Simulation summary

PBE0 run on orthorhombic bismuth metasilicate [Cmc21] finished: net magnetization = 0.00 μ_B/atom
r2SCAN+U run on tetragonal strontium magnesium tungstate [I4/m] finished: net magnetization = 0.00 μ_B/atom
r2SCAN meta-GGA run on orthorhombic PbPd3O6 [Cmmm] (remark: the magnetic order is undecided) finished: net magnetization = 0.06 μ_B/atom
r2SCAN meta-GGA run on MgCd [Pmma] finished: net magnetization = 0.00 μ_B/atom
r2SCAN meta-GGA run on ScNi2 [Fd-3m] finished: net magnetization = 0.00 μ_B/atom
DFT (PBEsol) run on monoclinic La5B2O2N4 [C2/m] finished: net magnetization = 0.00 μ_B/atom
HSE06 hybrid DFT run on tetragonal zirconium oxide finished: net magnetization = 0.00 μ_B/atom
r2SCAN+rVV10 run on tetragonal KLiS [P4/nmm] finished: net magnetization = 0.00 μ_B/atom
r2SCAN meta-GGA run on monoclinic Ni3PdSi4 [Pm] finished: net magnetization = 0.00 μ_B/atom
r2SCAN+U run on rhombohedral ZnMnTi2O6 [R3] finished: net magnetization = 0.00 μ_B/atom
r2SCAN+rVV10 run on tetragonal ordered Hg0.5Zn0.5SnAs2 [I-4] finished: net magnetization = 0.00 μ_B/atom
r2SCAN+rVV10 run on cubic YSc3O6 [Ia-3] finished: net magnetization = 0.00 μ_B/atom
r2SCAN meta-GGA run on orthorhombic ordered Mg0.4Cd0.2Zn0.4Se [Imm2] finished: net magnetization = 0.00 μ_B/atom
r2SCAN meta-GGA run on In3PS3 [Pmn21] finished: net magnetization = 0.00 μ_B/atom
r2SCAN meta-GGA run on tetragonal Mn3FeAl4 [P4/mmm] finished: net magnetization = 0.07 μ_B/atom
r2SCAN meta-GGA run on tetragonal germanium ditelluride [I-42d] finished: net magnetization = 0.00 μ_B/atom
r2SCAN meta-GGA run on orthorhombic YSiH [Cmcm] finished: net magnetization = 0.00 μ_B/atom
r2SCAN meta-GGA run on trigonal Ti6OF [P-31c] finished: net magnetization = 0.00 μ_B/atom
r2SCANh run on tetragonal SrCdSi2P4 [I-4] finished: net magnetization = 0.00 μ_B/atom
r2SCAN meta-GGA run on cubic Nb3Pd [Pm-3n] finished: net magnetization = 0.00 μ_B/atom
r2SCAN meta-GGA run on TaNbO4 [P21] finished: net magnetization = 0.00 μ_B/atom
r2SCAN+U+rVV10 run on orthorhombic MnVO4 [Cmcm] finished: net magnetization = 0.00 μ_B/atom
r2SCAN+U run on triclinic Mg9V10O24 [P-1] finished: net magnetization = 0.00 μ_B/atom
r2SCAN meta-GGA run on monoclinic MgHf4O9 [C2/m] finished: net magnetization = 0.00 μ_B/atom